Relaxed structures from a DFT study of interstitial H in amorphous In2O3 (in cells of 150 atoms)

They can include metastable forms and reference structures, such as a clean host or a free molecule. Learned potentials proposed many of the starting structures, and made any amorphous part.

A periodic cell (HIn60O90, charge -1), relaxed in r2SCAN:
151
Lattice="12.608 0 0 0 12.608 0 0 0 12.608" pbc="T T T"
O 5.555 8.298 0.003
H 7.59 3.6 0.196
In 7.491 9.295 0.186
O 11.344 7.343 0.395
O 9.505 0.135 0.527
O 2.277 3.082 0.486
O 4.155 11.284 0.451
In 12.011 5.348 0.628
In 11.112 1.524 0.821
O 6.788 0.834 0.862
O 4.11 5.441 0.994
In 6.017 6.428 1.094
O 8.26 6.668 1.085
O 2.858 8.153 1.099
In 10.641 10.982 1.314
O 12.073 3.281 1.518
In 8.45 4.482 1.522
O 9.066 9.504 1.539
O 12.15 12.486 1.545
In 4.616 3.324 1.653
In 4.492 9.469 1.655
O 6.514 10.309 1.744
O 1.807 10.892 1.815
O 9.492 2.579 1.919
O 1.238 5.628 1.928
In 0.987 8.965 1.889
In 10.054 7.663 2.047
In 5.374 12.306 1.964
In 8.363 0.876 2.301
O 6.347 4.547 2.316
In 1.413 3.449 2.353
O 11.077 5.784 2.558
In 3.191 6.469 2.616
O 11.632 9.2 2.604
O 4.481 1.506 2.684
O 5.183 7.649 2.667
O 9.62 11.82 3.137
In 0.962 12.178 3.123
In 8.005 10.39 3.233
O 4.324 10.912 3.189
In 10.793 3.703 3.252
O 3.239 4.06 3.261
O 1.43 1.586 3.455
O 7.003 12.441 3.505
O 8.899 4.772 3.64
O 1.599 7.816 3.575
In 0.227 6.148 3.754
O 9.379 8.134 4.007
O 0.086 4.034 4.125
In 6.797 4.368 4.388
In 3.441 1.479 4.489
O 10.866 1.907 4.469
O 7.762 2.481 4.473
O 12.257 11.172 4.468
O 3.942 6.463 4.725
In 5.662 7.933 4.717
In 11.327 9.095 4.775
O 6.82 9.806 4.771
O 2.291 12.095 4.928
O 7.067 6.344 5.13
In 9.389 6.333 5.098
In 10.542 12.285 5.07
In 0.35 2.222 5.245
O 11.509 6.936 5.21
In 4.14 11.03 5.208
In 6.842 0.83 5.335
O 5.202 3.433 5.385
In 3.331 4.56 5.381
O 4.857 0.378 5.627
O 1.49 5.837 5.61
In 2.258 7.824 5.633
O 3.978 8.986 5.554
In 9.373 2.617 5.777
O 9.913 10.326 5.762
O 2.405 2.643 5.891
O 8.855 0.446 6.066
O 10.26 4.569 6.121
O 0.589 9.162 6.191
In 0.831 11.376 6.265
O 12.263 0.556 6.37
In 7.951 9.947 6.521
In 12.364 5.369 6.72
O 6.342 8.417 6.853
O 0.05 3.302 7.025
O 7.363 4.463 7.171
In 6.911 6.5 7.33
O 6.654 1.435 7.437
O 9.039 6.64 7.37
O 4.165 10.972 7.367
In 5.659 3.323 7.512
O 3.779 4.423 7.525
In 4.567 9.011 7.822
O 9.49 2.458 7.866
O 2.706 7.922 7.861
O 7.122 11.421 7.86
In 5.153 0.032 8.027
O 12.018 6.99 8.02
In 2.128 3.067 8.127
In 9.302 4.604 8.144
In 11.593 1.949 8.233
O 1.289 10.945 8.209
In 8.59 0.477 8.264
O 8.717 9.253 8.307
In 0.742 8.863 8.402
O 1.349 5.126 8.509
O 10.716 0.144 8.616
O 3.352 1.182 8.554
In 10.23 7.961 8.565
O 5.303 6.697 8.708
In 3.223 6.039 8.776
O 0.78 1.814 9.269
O 11.111 4.13 9.296
O 11.508 9.522 9.343
O 5.538 3.153 9.544
In 1.75 12.509 9.467
O 5.49 9.393 9.72
In 7.565 10.196 9.692
In 12.456 5.781 9.858
O 8.467 4.795 10.087
O 8.788 11.925 10.078
O 5.386 0.121 10.177
In 10.986 11.473 10.206
O 2.725 3.458 10.303
O 0.847 7.71 10.272
O 10.568 6.954 10.396
In 4.188 1.867 10.597
In 5.724 7.427 10.657
O 8.269 2.109 10.822
O 2.876 10.211 10.847
In 9.964 3.347 10.926
O 3.521 6.599 10.851
O 0.297 11.92 10.915
O 7.875 8.236 10.963
In 6.761 3.72 11.077
In 4.819 10.957 11.125
O 2.496 0.692 11.369
In 1.063 2.484 11.36
In 11.699 8.623 11.389
O 11.582 2.114 11.506
In 8.836 6.384 11.519
O 0.659 4.876 11.601
In 2.399 8.292 11.589
O 6.916 10.908 11.601
In 7.848 0.26 11.745
O 6.553 5.79 11.7
In 3.013 4.756 11.943
O 10.55 10.297 11.921
O 4.939 3.151 12.183
In 1.776 11.406 12.369
O 9.999 4.764 12.508
O 0.756 9.386 12.459

A periodic cell (HIn60O90, charge -1), relaxed in HSE06:
151
Lattice="12.608 0 0 0 12.608 0 0 0 12.608" pbc="T T T"
O 5.582 8.287 0.003
H 7.557 3.594 0.231
In 7.508 9.301 0.161
O 11.327 7.322 0.385
O 4.184 11.273 0.436
O 9.526 0.129 0.513
O 2.24 3.115 0.472
In 12.01 5.336 0.635
O 6.816 0.796 0.831
In 11.123 1.525 0.84
O 4.117 5.424 1.078
In 6.033 6.419 1.105
O 8.264 6.639 1.086
O 2.868 8.19 1.11
In 10.64 10.972 1.314
O 12.079 3.282 1.542
In 8.46 4.466 1.534
O 9.064 9.485 1.532
In 4.534 9.476 1.629
O 12.106 12.491 1.595
In 4.662 3.314 1.687
O 6.541 10.332 1.705
O 1.782 10.942 1.779
O 9.498 2.56 1.938
In 0.99 9.021 1.898
In 5.391 12.294 1.944
O 1.3 5.604 1.995
In 10.065 7.651 2.041
In 8.375 0.851 2.26
O 6.363 4.54 2.341
In 1.423 3.437 2.361
O 4.521 1.471 2.622
O 11.115 5.782 2.553
In 3.181 6.581 2.585
O 11.63 9.213 2.588
O 5.218 7.674 2.655
O 9.608 11.808 3.123
In 0.942 12.18 3.136
In 7.994 10.41 3.203
O 4.368 10.883 3.173
In 10.809 3.702 3.259
O 3.263 3.774 3.355
O 1.411 1.573 3.473
O 7.02 12.462 3.495
O 8.925 4.769 3.637
O 1.56 7.855 3.574
In 0.241 6.142 3.766
O 9.433 8.084 4.004
O 0.09 4.034 4.143
In 3.458 1.624 4.412
In 6.799 4.392 4.404
O 10.864 1.92 4.48
O 7.737 2.524 4.543
O 12.23 11.161 4.471
O 3.91 6.447 4.632
In 5.659 7.941 4.707
O 6.895 9.739 4.744
In 11.316 9.086 4.762
O 2.239 12.048 4.914
O 7.062 6.347 5.144
In 9.407 6.315 5.112
In 10.529 12.279 5.054
O 11.528 6.92 5.22
In 4.084 11.066 5.17
In 6.816 0.847 5.318
In 0.355 2.224 5.262
O 5.204 3.502 5.421
In 3.322 4.583 5.395
O 4.814 0.425 5.532
O 3.966 8.992 5.523
O 1.501 5.866 5.627
In 2.239 7.856 5.625
In 9.379 2.615 5.778
O 9.912 10.318 5.754
O 2.395 2.664 5.917
O 8.845 0.446 6.042
O 10.234 4.568 6.146
O 0.579 9.164 6.211
In 0.802 11.377 6.266
O 12.248 0.556 6.358
In 7.96 9.934 6.51
In 12.366 5.381 6.721
O 6.312 8.416 6.838
O 0.028 3.319 7.027
O 7.332 4.496 7.252
In 6.91 6.524 7.343
O 4.215 10.986 7.308
O 6.609 1.424 7.413
O 9.033 6.633 7.384
In 5.651 3.335 7.533
O 3.776 4.447 7.543
In 4.563 9.034 7.805
O 7.152 11.419 7.833
O 9.467 2.445 7.86
O 2.718 7.94 7.861
In 5.122 0.053 8.015
O 12.003 6.978 8.031
In 2.125 3.088 8.126
In 8.612 0.449 8.22
In 11.576 1.983 8.242
In 9.278 4.595 8.161
O 1.297 10.966 8.204
O 8.694 9.219 8.3
In 0.736 8.879 8.406
O 3.324 1.193 8.548
O 1.351 5.136 8.523
O 10.731 0.172 8.642
In 10.221 7.949 8.578
O 5.307 6.702 8.732
In 3.217 6.06 8.789
O 0.763 1.858 9.274
O 11.081 4.118 9.303
O 11.498 9.513 9.34
In 1.707 12.557 9.454
O 5.548 3.106 9.563
O 5.498 9.393 9.701
In 7.559 10.207 9.658
In 12.445 5.782 9.855
O 8.793 11.925 10.049
O 5.326 0.094 10.146
O 8.468 4.792 10.119
In 10.997 11.461 10.197
O 2.732 3.463 10.308
O 0.844 7.719 10.261
O 10.562 6.958 10.403
In 4.165 1.85 10.59
In 5.745 7.429 10.66
O 8.275 2.125 10.877
O 3.509 6.571 10.879
O 2.904 10.16 10.882
O 0.308 11.884 10.895
In 9.968 3.348 10.95
O 7.877 8.21 10.971
In 6.764 3.717 11.083
In 4.83 10.938 11.115
O 2.476 0.697 11.354
In 1.046 2.557 11.358
In 11.7 8.615 11.397
O 11.585 2.127 11.538
In 8.845 6.372 11.536
O 0.592 4.868 11.592
In 2.387 8.263 11.597
O 6.935 10.902 11.563
In 7.892 0.249 11.731
O 6.519 5.776 11.712
O 10.576 10.3 11.919
In 3.143 4.701 11.956
O 4.908 3.176 12.194
In 1.798 11.391 12.331
O 9.993 4.751 12.528
O 0.761 9.353 12.465

A periodic cell (HIn60O90, charge -1), relaxed in r2SCAN:
151
Lattice="12.608 0 0 0 12.608 0 0 0 12.608" pbc="T T T"
O 5.625 8.283 0.021
O 10.97 7.29 0.202
In 7.579 9.297 0.264
O 9.422 0.323 0.378
O 2.296 3.119 0.501
O 4.205 11.225 0.482
In 11.928 5.376 0.585
In 11.038 1.631 0.781
O 6.71 0.838 0.894
O 4.117 5.405 0.951
O 2.91 8.171 1.041
In 6.022 6.413 1.096
O 8.23 6.776 1.148
In 10.46 11.234 1.086
O 12.11 12.539 1.43
O 12.053 3.313 1.497
In 4.564 3.279 1.559
In 8.579 4.689 1.623
O 9.216 9.612 1.633
In 4.572 9.415 1.665
O 1.158 5.694 1.844
O 6.607 10.235 1.844
O 1.733 10.925 1.81
O 9.416 2.719 1.866
In 1.112 8.945 1.959
In 5.358 12.269 2.001
In 10.054 7.697 2.091
O 6.477 4.476 2.166
In 8.259 1.032 2.309
In 1.38 3.515 2.353
O 10.944 5.719 2.449
In 3.248 6.396 2.646
O 4.426 1.501 2.666
O 5.172 7.571 2.68
O 11.917 8.476 2.923
O 9.622 12.097 2.96
In 0.834 12.191 3.102
O 3.231 4.152 3.21
O 4.28 10.868 3.168
In 10.802 3.716 3.276
O 1.364 1.597 3.409
In 8.085 10.471 3.394
O 6.977 12.437 3.514
In 0.17 6.323 3.645
O 1.859 7.747 3.566
O 8.893 4.754 3.752
O 9.342 8.06 4.047
O 0.095 4.106 4.101
In 6.775 4.357 4.323
O 7.742 2.45 4.369
O 12.129 11.081 4.419
In 3.363 1.385 4.452
O 10.829 1.972 4.484
In 5.671 7.905 4.741
O 4.058 6.407 4.821
O 6.641 9.824 4.789
O 2.248 12.046 4.849
In 11.198 9.018 4.911
In 10.48 12.367 4.931
O 7.048 6.308 5.145
In 0.335 2.257 5.217
In 9.366 6.296 5.167
O 11.499 6.762 5.219
O 9.399 10.505 5.195
In 4.162 10.989 5.193
In 6.776 0.861 5.303
O 5.218 3.403 5.331
In 3.334 4.522 5.372
O 4.807 0.357 5.605
O 1.542 5.809 5.569
O 4.016 8.972 5.612
In 2.347 7.754 5.657
In 9.283 2.664 5.798
O 2.404 2.607 5.855
O 8.833 0.532 6.026
O 10.26 4.516 6.17
O 0.768 9.14 6.171
In 0.807 11.327 6.206
O 12.252 0.529 6.253
In 7.822 9.94 6.528
In 12.407 5.345 6.636
H 10.794 9.014 6.69
O 0.074 3.284 7.027
O 6.345 8.361 6.951
O 7.423 4.385 7.115
In 6.907 6.423 7.346
O 6.628 1.424 7.398
O 9.022 6.65 7.36
O 4.131 11.004 7.382
In 5.668 3.315 7.459
O 3.794 4.376 7.51
In 4.568 9.062 7.834
O 9.492 2.434 7.937
O 2.798 7.883 7.923
O 7.057 11.427 7.879
O 12.135 6.968 7.958
In 5.149 0.038 8.061
In 2.133 3.052 8.139
In 9.355 4.635 8.145
In 8.585 0.438 8.167
In 11.593 1.892 8.176
O 1.268 10.966 8.175
In 10.326 8.059 8.34
O 8.78 9.406 8.296
In 0.802 8.854 8.363
O 10.721 0.046 8.468
O 1.42 5.092 8.536
O 3.361 1.171 8.609
In 3.3 5.995 8.801
O 5.424 6.489 8.839
O 0.771 1.775 9.244
O 11.138 4.143 9.293
O 11.576 9.544 9.333
O 5.516 3.106 9.482
In 1.76 12.472 9.469
O 5.494 9.379 9.749
In 7.599 10.228 9.731
In 12.47 5.815 9.78
O 8.47 4.87 10.038
In 10.963 11.473 10.116
O 8.722 12.091 10.058
O 5.428 0.127 10.245
O 10.587 6.995 10.201
O 0.858 7.738 10.266
O 2.719 3.458 10.374
In 4.193 1.873 10.636
In 5.795 7.42 10.691
In 9.943 3.372 10.863
In 6.712 3.841 10.941
O 3.525 6.622 10.872
O 2.83 10.274 10.866
O 0.247 11.935 10.901
O 7.91 8.267 11.003
O 8.172 2.333 11.155
In 4.828 10.933 11.159
In 11.66 8.634 11.326
O 2.469 0.681 11.396
In 1.069 2.43 11.35
O 11.581 2.178 11.473
In 8.981 6.484 11.499
O 0.607 4.954 11.593
In 2.379 8.33 11.582
O 6.954 10.894 11.643
In 7.678 0.354 11.701
O 6.663 5.762 11.772
O 10.44 10.317 11.807
In 2.815 4.879 11.97
O 5.11 3.051 12.173
In 1.668 11.401 12.375
O 9.855 4.74 12.49
O 0.662 9.323 12.531

A periodic cell (HIn60O90, charge -1), relaxed in HSE06:
151
Lattice="12.608 0 0 0 12.608 0 0 0 12.608" pbc="T T T"
O 5.635 8.275 0.015
O 10.934 7.291 0.176
In 7.574 9.3 0.255
O 9.448 0.334 0.366
O 2.248 3.125 0.513
O 4.242 11.213 0.48
In 11.925 5.385 0.6
In 11.049 1.643 0.802
O 6.74 0.776 0.88
O 4.096 5.388 0.952
O 2.915 8.178 1.045
In 6.008 6.4 1.085
O 8.219 6.754 1.145
In 10.461 11.239 1.073
O 12.04 3.321 1.524
O 12.076 12.552 1.458
In 4.543 3.28 1.56
In 8.57 4.691 1.649
O 9.224 9.612 1.608
In 4.586 9.409 1.657
O 6.62 10.225 1.836
O 1.698 10.931 1.774
O 9.4 2.713 1.881
O 1.149 5.681 1.864
In 1.121 8.944 1.956
In 5.357 12.273 2.002
In 10.049 7.692 2.075
O 6.473 4.481 2.18
In 8.271 1.009 2.28
In 1.364 3.511 2.381
O 10.942 5.721 2.443
In 3.244 6.389 2.649
O 4.407 1.501 2.655
O 5.169 7.558 2.668
O 11.928 8.439 2.897
O 9.614 12.087 2.949
In 0.82 12.182 3.093
O 3.217 4.146 3.212
O 4.304 10.856 3.156
In 10.8 3.724 3.284
O 1.345 1.584 3.421
In 8.08 10.482 3.378
O 6.988 12.463 3.51
In 0.163 6.327 3.639
O 1.854 7.735 3.561
O 8.901 4.759 3.759
O 9.363 8.033 4.032
O 0.082 4.101 4.127
In 6.769 4.371 4.332
In 3.338 1.372 4.442
O 12.127 11.012 4.361
O 10.819 1.989 4.479
O 7.731 2.49 4.452
In 5.665 7.901 4.725
O 4.047 6.405 4.806
O 6.676 9.786 4.767
O 2.249 12.018 4.823
In 11.175 9.007 4.868
In 10.494 12.346 4.912
In 0.314 2.231 5.24
O 7.045 6.31 5.151
In 9.366 6.291 5.177
O 11.495 6.742 5.207
O 9.393 10.501 5.175
In 4.156 10.988 5.175
In 6.783 0.866 5.309
O 5.215 3.46 5.359
In 3.326 4.521 5.378
O 4.809 0.354 5.549
O 1.549 5.811 5.593
In 2.358 7.75 5.646
O 4.02 8.973 5.593
O 2.391 2.605 5.845
In 9.312 2.649 5.81
O 8.849 0.522 6.027
O 12.236 0.441 6.126
O 10.232 4.52 6.211
O 0.799 9.128 6.188
In 0.804 11.294 6.167
In 7.825 9.945 6.512
In 12.396 5.338 6.611
H 10.823 9.011 6.657
O 6.336 8.379 6.937
O 0.054 3.275 7.038
O 7.368 4.443 7.212
In 6.896 6.462 7.349
O 6.598 1.423 7.389
O 9.014 6.656 7.364
O 4.184 11.002 7.354
In 5.656 3.321 7.476
O 3.78 4.376 7.529
In 4.575 9.063 7.831
O 9.435 2.462 7.938
O 12.124 6.94 7.948
O 2.815 7.891 7.917
O 7.093 11.439 7.86
In 5.155 0.036 8.064
O 1.283 10.986 8.147
In 8.617 0.446 8.153
In 2.144 3.062 8.158
In 9.301 4.646 8.169
In 10.336 8.057 8.321
O 8.77 9.381 8.277
In 11.546 2.083 8.351
In 0.811 8.873 8.351
O 10.768 0.189 8.544
O 3.356 1.177 8.603
O 1.428 5.082 8.574
In 3.294 6.013 8.803
O 5.406 6.54 8.841
O 0.786 1.807 9.265
O 11.109 4.113 9.321
O 11.571 9.557 9.306
In 1.75 12.502 9.433
O 5.517 3.098 9.499
O 5.518 9.386 9.741
In 7.609 10.236 9.701
In 12.475 5.837 9.772
O 8.739 12.085 10.029
O 8.488 4.872 10.091
In 11.003 11.489 10.092
O 5.398 0.102 10.224
O 10.599 7.003 10.188
O 0.857 7.774 10.231
O 2.717 3.44 10.421
In 4.2 1.863 10.641
In 5.816 7.426 10.69
In 9.924 3.388 10.925
O 3.491 6.604 10.877
O 2.868 10.227 10.895
O 0.287 11.925 10.88
In 6.699 3.829 10.964
O 7.919 8.251 11.022
O 8.168 2.331 11.166
In 4.85 10.92 11.161
In 11.664 8.64 11.312
O 2.485 0.657 11.384
In 1.101 2.376 11.379
O 11.602 2.216 11.505
In 9.014 6.497 11.52
O 0.595 5.052 11.607
In 2.373 8.303 11.583
O 6.985 10.89 11.614
In 7.721 0.34 11.692
O 6.617 5.748 11.767
O 10.5 10.35 11.791
In 2.768 4.885 11.98
O 5.128 2.993 12.2
In 1.699 11.362 12.338
O 9.852 4.744 12.526
O 0.667 9.281 12.526

A periodic cell (HIn60O90, charge +1), relaxed in r2SCAN:
151
Lattice="12.608 0 0 0 12.608 0 0 0 12.608" pbc="T T T"
O 10.991 7.271 0.21
In 7.471 9.293 0.206
O 2.29 3.117 0.449
O 4.232 11.253 0.482
O 9.479 0.164 0.571
In 11.896 5.365 0.588
In 11.061 1.545 0.775
O 4.09 5.394 0.904
O 6.789 0.793 0.952
O 2.84 8.143 1.028
In 5.989 6.399 1.07
O 8.205 6.701 1.16
In 10.621 11.018 1.296
In 4.556 3.283 1.532
O 12.023 3.296 1.473
O 9.075 9.558 1.514
O 12.165 12.511 1.457
In 8.506 4.606 1.633
In 4.473 9.439 1.624
O 1.833 10.928 1.739
O 1.145 5.654 1.832
O 9.392 2.643 1.907
In 1.037 9.004 1.874
O 6.516 10.139 1.869
In 10.016 7.724 2.037
In 5.37 12.269 2.015
O 6.434 4.471 2.196
In 1.379 3.474 2.3
In 8.354 0.853 2.376
O 10.97 5.778 2.501
In 3.141 6.424 2.55
O 11.661 9.144 2.546
O 5.095 7.579 2.63
O 4.445 1.513 2.656
In 1.006 12.237 3.042
In 10.787 3.682 3.225
O 3.2 4.163 3.189
O 4.324 10.852 3.208
O 9.623 11.787 3.193
In 8.017 10.263 3.329
O 1.406 1.643 3.416
O 1.605 7.795 3.523
O 6.995 12.336 3.542
In 0.18 6.168 3.694
O 8.883 4.767 3.789
O 9.329 8.274 3.987
O 0.058 4.053 4.075
In 6.766 4.358 4.351
O 12.329 11.223 4.359
In 3.45 1.509 4.476
O 10.784 1.948 4.518
O 7.746 2.413 4.451
O 3.877 6.479 4.734
In 5.517 7.875 4.655
In 11.443 9.135 4.711
O 2.3 12.171 4.882
In 10.62 12.353 5.048
O 6.978 6.391 5.101
In 9.353 6.455 5.104
O 11.473 6.997 5.11
O 6.987 9.789 5.101
In 0.356 2.255 5.221
In 4.107 11.081 5.211
In 6.85 0.769 5.343
O 5.158 3.459 5.309
In 3.27 4.574 5.342
O 3.963 9.036 5.543
O 4.854 0.413 5.634
O 1.439 5.854 5.55
In 2.255 7.825 5.596
In 9.298 2.832 5.734
O 2.395 2.662 5.859
O 10.302 10.377 5.918
O 8.766 0.099 6.114
O 0.644 9.184 6.121
O 10.297 4.684 6.152
In 0.842 11.396 6.202
O 12.268 0.579 6.332
H 6.567 8.998 6.351
In 8.35 10.534 6.569
In 12.357 5.4 6.69
O 0.053 3.328 6.996
O 7.408 4.422 7.011
O 6.101 8.352 6.956
In 6.874 6.452 7.306
O 8.967 6.704 7.321
O 6.664 1.482 7.407
In 5.641 3.354 7.428
O 4.067 11.085 7.371
O 3.754 4.445 7.472
O 9.463 2.488 7.77
O 11.976 7.058 7.931
O 2.688 7.922 7.855
In 4.388 9.163 7.894
In 5.133 0.107 8.046
O 7.034 11.501 7.976
In 2.112 3.1 8.121
In 9.322 4.677 8.121
In 11.583 1.965 8.172
O 8.624 9.335 8.236
O 1.255 10.956 8.158
In 8.52 0.592 8.318
In 0.675 8.89 8.342
O 1.34 5.17 8.488
In 10.171 8.051 8.474
O 10.638 0.209 8.6
O 3.331 1.228 8.56
In 3.249 6.042 8.757
O 5.397 6.505 8.787
O 0.764 1.826 9.229
O 11.103 4.136 9.259
O 11.442 9.571 9.3
O 5.491 3.15 9.447
In 1.749 12.514 9.416
O 5.419 9.38 9.739
In 7.513 10.233 9.701
In 12.417 5.842 9.784
O 8.46 4.824 10.025
O 8.728 12.025 10.115
O 5.362 0.154 10.196
O 0.786 7.766 10.225
In 10.927 11.52 10.175
O 2.702 3.509 10.335
O 10.525 6.959 10.252
In 4.169 1.904 10.608
In 5.754 7.401 10.655
O 3.476 6.653 10.82
O 2.814 10.296 10.837
O 0.243 11.976 10.841
In 9.951 3.367 10.874
In 6.724 3.777 10.928
O 8.207 2.23 11.041
O 7.861 8.244 10.955
In 4.784 10.992 11.135
In 1.056 2.435 11.32
In 11.621 8.646 11.335
O 2.46 0.702 11.354
O 11.563 2.156 11.478
In 8.892 6.442 11.529
In 2.349 8.356 11.526
O 0.564 4.963 11.577
O 6.89 10.903 11.625
O 6.649 5.729 11.745
In 7.783 0.286 11.804
In 2.767 4.907 11.935
O 10.525 10.345 11.889
O 5.156 2.989 12.168
In 1.631 11.439 12.321
O 0.671 9.362 12.449
O 9.809 4.705 12.521
O 5.561 8.246 12.595

A periodic cell (HIn60O90, charge +1), relaxed in HSE06:
151
Lattice="12.608 0 0 0 12.608 0 0 0 12.608" pbc="T T T"
O 10.915 7.249 0.185
In 7.439 9.204 0.296
O 2.213 3.086 0.437
O 4.38 11.189 0.542
O 9.494 0.201 0.591
In 11.866 5.371 0.607
In 11.057 1.589 0.808
O 4.021 5.334 0.852
O 6.797 0.785 0.951
In 5.922 6.348 1.018
O 8.163 6.692 1.11
O 2.834 8.144 1.066
In 10.63 11.05 1.277
In 4.517 3.273 1.487
O 11.976 3.329 1.516
O 9.117 9.585 1.482
O 12.154 12.549 1.463
In 8.479 4.609 1.602
In 4.492 9.404 1.701
O 1.812 10.94 1.695
O 9.365 2.641 1.922
O 1.106 5.633 1.854
In 1.036 9.008 1.899
In 10.004 7.744 2.031
In 5.342 12.326 2.045
O 6.409 4.433 2.142
O 6.566 9.787 2.092
In 1.343 3.469 2.304
In 8.359 0.855 2.369
O 10.959 5.822 2.502
In 3.073 6.374 2.52
O 4.399 1.537 2.647
O 5.009 7.44 2.629
O 11.663 9.105 2.586
In 1.034 12.26 3.009
O 3.157 4.157 3.178
O 4.361 10.886 3.218
O 9.632 11.779 3.172
In 10.731 3.711 3.268
O 1.404 1.648 3.434
In 8.105 10.235 3.381
O 1.548 7.769 3.524
O 7.003 12.37 3.488
O 8.867 4.778 3.698
In 0.139 6.163 3.713
O 9.264 8.309 3.984
O 0.017 4.054 4.087
In 6.752 4.286 4.288
O 12.362 11.247 4.305
In 3.458 1.496 4.5
O 10.811 1.946 4.494
O 7.731 2.426 4.545
In 5.383 7.667 4.656
In 11.43 9.123 4.726
O 3.745 6.417 4.753
O 2.309 12.165 4.887
O 6.984 6.267 5.016
In 10.667 12.373 4.957
In 9.298 6.421 5.06
O 11.385 6.987 5.101
In 0.353 2.269 5.225
In 4.095 11.057 5.222
O 5.125 3.49 5.31
O 7.266 10.339 5.329
In 6.882 0.696 5.361
In 3.206 4.538 5.355
O 3.873 9.01 5.398
O 4.875 0.394 5.602
O 1.35 5.851 5.586
In 2.187 7.82 5.596
In 9.324 2.619 5.821
H 6.872 9.524 5.765
O 2.381 2.642 5.882
O 10.423 10.459 5.947
O 8.881 0.287 6.057
O 10.202 4.609 6.117
O 0.595 9.189 6.114
In 0.818 11.388 6.165
O 12.268 0.58 6.33
O 6.172 8.378 6.513
In 12.261 5.368 6.687
In 8.631 10.83 6.855
O 0.012 3.315 7.01
O 7.293 4.554 7.241
In 6.878 6.584 7.226
O 8.983 6.726 7.285
O 4.307 10.967 7.339
O 6.633 1.503 7.414
In 5.605 3.365 7.414
O 3.722 4.461 7.495
O 2.705 7.973 7.803
In 4.605 9.004 7.793
O 9.456 2.53 7.874
O 11.982 7.045 7.917
In 5.177 0.067 8.071
In 11.589 1.881 8.132
In 9.265 4.701 8.114
O 1.317 10.967 8.104
In 2.1 3.117 8.169
O 7.218 11.682 8.179
In 0.71 8.914 8.336
O 8.653 9.356 8.298
O 1.341 5.155 8.533
In 10.195 8.05 8.45
O 3.354 1.181 8.56
O 10.533 0.232 8.661
In 8.425 0.824 8.714
In 3.201 6.112 8.712
O 5.309 6.83 8.658
O 0.758 1.785 9.203
O 11.071 4.223 9.255
O 11.468 9.575 9.275
O 5.436 3.151 9.44
In 1.791 12.503 9.375
O 5.501 9.421 9.72
In 12.407 5.867 9.774
In 7.574 10.22 9.811
O 8.463 4.798 10.081
O 5.359 0.111 10.221
O 10.514 6.997 10.238
O 0.802 7.796 10.198
In 10.957 11.499 10.176
O 8.814 11.938 10.292
O 2.654 3.418 10.368
In 4.181 1.864 10.609
In 5.748 7.432 10.643
O 8.219 2.079 10.719
In 9.961 3.361 10.825
O 3.449 6.615 10.793
O 0.276 11.978 10.787
In 6.71 3.762 10.87
O 2.856 10.239 10.927
O 7.849 8.221 11.012
In 4.816 10.948 11.171
O 2.483 0.633 11.348
In 1.065 2.293 11.326
In 11.631 8.619 11.331
O 11.569 2.182 11.506
In 8.912 6.441 11.537
O 0.541 5.101 11.602
In 2.356 8.304 11.557
O 6.561 5.713 11.68
O 6.906 10.849 11.733
In 7.799 0.227 11.867
In 2.677 4.88 11.895
O 10.658 10.355 11.909
O 5.212 2.912 12.159
In 1.591 11.368 12.275
O 9.778 4.654 12.51
O 0.675 9.292 12.468
O 5.513 8.213 12.597
